Computed values

DFT-HSE06 predicts that V_SiH_3 near the interface of amorphous SiO2 on amorphous InGaZnO4 (z = 1.8 Å into amorphous SiO2, with z = 0 at interface 1) (remark: one site in one model; this method missed its lab check) has an A_iso(17O) of the atom with the highest spin population, q = 0 of -40.1 MHz.

ωB97M-V//r2SCAN+rVV10 predicts that SiHCl3 at the H-terminated 4H-SiC(0001) surface, one H atom per topmost Si (intact molecule, surface coverage 1.02 nm^-2) (remark: not checked against measurements) has an energy of adsorption, negative when adsorption is favorable of -0.35 eV.

PBE0-D3(BJ)/SMD//B3LYP-D4 predicts that the aqueous cleavage of the Sc-N bond of ScCl2(H2O)-NHSc(OH)2(H2O) (a cluster model of ScN) by H2O2 (keeping its O-O bond) (pathway with the entering group first bound to the metal, at 1 M etchant with 3 more explicit waters) (remark: this method missed its lab check; in ωB97M-V/SMD it lies below a neighboring minimum, so is no barrier from that side; includes the metal's uptake of water; the metal may hold too few waters; forms with a further bridge, which can be much lower, were left out) has a ΔG‡(TS2, H transfer) measured from the separated reactants at 25 °C of -82.4 kJ/mol.

LC-ωPBE-D3(BJ)/SMD//B3LYP-D4 predicts that the aqueous cleavage of the Zr-N bond of ZrF3-NHZr(OH)3 (a cluster model of the oxidised surface of a nitride of Zr) by water (3 further explicit waters, in pure water, hydrolysis) (remark: this method missed its lab check; includes the metal's uptake of water; the metal may hold too few waters; forms with a further bridge, which can be much lower, were left out) has a G(TS) − ΣG(isolated reactants) for Zr–N bond cleavage at 25 °C of -116.7 kJ/mol.

B3LYP-D4/C-PCM gives the etch reaction in which H3PO4 in water breaks the Zn-O bond of Zn(OH)(H2O)2-OGa(OH)2(H2O) (a cluster mimicking IGZO, ITO or another oxide of In, Ga, Zn or Sn) (pathway with the entering group first bound to the metal, at 1 M etchant with 3 more explicit waters) (remark: this method missed its lab check; the metal has fewer neighbors than in many solids, so may react far more easily than its film; the metal may hold too few waters; ωB97M-V's barriers on metals are below measured ones; forms with a further bridge, which can be much lower, were left out) a ΔG at 25 °C from the lower to the upper of the two points defining the ωB97M-V barrier of 18.9 kJ/mol.

r2SCAN+rVV10 predicts that the reaction La-O-H* + ZnEt2 → La-O-ZnEt* + C2H6 (next cycle's ligand exchange; following O-H* + LaCp3 → O-La(C5H5)2* + CpH and then O-La(C5H5)2* + H2O → O-La(C5H5)(OH)* + CpH and then O-La(C5H5)(OH)* + H2O → O-La(OH)2* + CpH; the grafted La is bonded to two O and two OH of the surface) on α-cristobalite SiO2(101) with a single-silanol density of 4.9 nm⁻² (slab area 1.63 nm² per cell) (remark: the starting surface has a lower form) has a top of the slab's occupied states referenced to vacuum after the step once any gaseous product has left of -5.77 eV, a lowest unoccupied energy level of the product slab with respect to vacuum, without any gaseous by-product of -1.31 eV and a difference in surface-normal dipole per cell, reacted surface without any gaseous product minus the step's starting surface (positive towards the vacuum) of 0.21 e Å.

ωB97M-V//r2SCAN+rVV10 gives the reaction Y(CH3)* + F* + Al(CH3)3(g) → Y(CH3)2* + AlF(CH3)2(g) at the added Y atom (originally bonded to 6 F) on YF3(010) with a single extra YF3 formula unit (1.66 nm^2 surface supercell) (remark: not checked against measurements) a ΔE of ligand uptake of 0.89 eV.

optB88-vdW//rev-vdW-DF2 gives the conversion of 5 gaseous Mo(C6H6)2, 3 gaseous SiHCl3 and 3 gaseous H2 into solid Mo5Si3, 10 gaseous C6H6 and 9 gaseous HCl (remark: this method missed its lab check, putting depositions too far uphill) a reaction energy (electronic) of -3.38 eV, a ΔG at 200 °C with each gas at 1 bar of -9.20 eV, a ΔG at 300 °C with each gas at 1 bar of -10.41 eV and a ΔG at 400 °C with each gas at 1 bar of -11.60 eV.

HSE06 ΔSCF on r2SCAN geometries predicts that the complex formed by C incorporated on the O sublattice and C incorporated on the O sublattice in monoclinic ZrO2 (charge 0, on the O site with 4 Zr at 2.15 to 2.27 Å and the O site with 3 Zr at 2.05 to 2.16 Å, atom: Zr with 5 O at 2.03 to 2.45 Å and 2 C at 2.16 to 2.21 Å, 2.2 Å from the defect) (remark: such values missed their lab check, which had only other elements) has a change in zirconium 3d binding energy from its perfect-crystal value of -1.63 eV.

HSE06 on r2SCAN geometries gives an added Ta atom in a-InGaZnO4 (q = +5, midgap Fermi level, mean over the most stable site in each supercell) (remark: not checked against measurements; a learned potential made the glass) a solution energy (atomic Ta reference) of -17.37 eV.

r2SCAN+rVV10 gives polar Pca2₁ ZrO2 containing Gd on 12.5% of cation sites together with compensating O-site vacancies on 3.12% of O sites ((001)-oriented film, ε = +2% (biaxial), one Zr28Gd4O62 special quasirandom structure, monodomain, x1 along the long cell axis, x3 along P referenced to fluorite) (remark: not checked against measurements; a more distorted form of the stress-free polar phase is lower) a piezoelectric modulus e33 of -1.82 C m⁻², a piezoelectric modulus e31 of -1.89 C m⁻², a piezoelectric modulus e32 of -1.53 C m⁻², a piezoelectric modulus e15 of -0.26 C m⁻² and a piezoelectric modulus e24 of 0.61 C m⁻².

r2SCAN+rVV10 predicts that a Cl atom (in Cl3Si; bonded to Si, and to Ti of the surface; one of 2 alike) of reacted SiCl4 (split into Cl3Si (on O and Ti) and Cl (on Ti)) on bare anatase TiO2(101) (coverage 0.86 per nm²) (remark: other products may be lower) has a bonded Cl–Si distance of 2.07 angstrom, a r(Cl_ads–Ti_surf) of 2.83 angstrom and a height relative to the topmost heavy atom of the surface before adsorption of 1.7 angstrom.

rev-vdW-DF2//r2SCAN+rVV10 gives the reaction GeH3SiH3(g) + H* → GeH3* + SiH4(g) (exchange with a surface group; the molecule's Ge atom gives one of its own H atoms to the leaving group, and takes the surface's) at a surface Ge atom next to Si on hydrogen-terminated Si(001)-2×1 surface (slab area 2.36 nm² per cell) (remark: not checked against measurements) an energy of adsorption of the unreacted species (exothermic taken as negative) of -0.37 eV, a ΔE_rxn (separated reactants → separated products) of -0.44 eV, a reaction energy ΔEr before product desorption, referenced to the separated reactants of -0.68 eV and a ΔE for desorption of the volatile product of 0.23 eV.

ωB97M-V//ωB97X-D3(BJ) gives an intermediate of the gas-phase ligand exchange Ni(acac)2 + SiCl4 → Ni(acac)Cl + SiCl3OC(CH3)(CHC(CH3)(O)) (triplet, with both the old and the new bonds; acac: acetylacetonate) (remark: not checked against measurements; a ground state's spin is unsure) an enthalpy relative to the separated reactants at 298 K of -35.9 kJ/mol.

harmonic transition-state theory on rev-vdW-DF2 gives the reaction chd* → cyclo[CH2CHCHCHCHCH]* + H* on Mo(110) precovered with 8.0 Cl per nm² (1.12 nm² cell, chd: 1,3-cyclohexadiene) (remark: this method missed its lab check on clean surfaces' barriers; the barrier may be too low, as DFT didn't follow the whole path; may be too fast, as any rise to the separated fragments isn't counted) a lg(k_fwd/s⁻¹) at 200 °C of 0.9, a lg(k_fwd/s⁻¹) at 300 °C of 2.8, a lg(k_fwd/s⁻¹) at 400 °C of 4.2 and a decadic logarithm of the reactive sticking coefficient at 300 °C in the absence of blocking by the layer of -10.0.

LC-ωPBE-D3(BJ)/SMD//B3LYP-D4 with no outer waters and a literature proton hydration energy gives H⁺ release from aqueous [Mn(C5H7O2)(H2O)4]⁺ with elimination of H2O to form dissolved [Mn(C5H7O2)(OH)(H2O)2] (ligand, in any protonation state: acetylacetonate) (remark: the same calculation in ωB97M-V/SMD missed its lab check; the method's mean absolute error on like measurements is 4.1 log units) an acid dissociation constant (pKa) at 25 °C of 12.9.